compound & functional & energy at the lower step edge relative to the terrace [eV] \\
\hline
single Bi adatom at a close-packed step of Cu(100) & DFT-PBEsol & -0.370 \\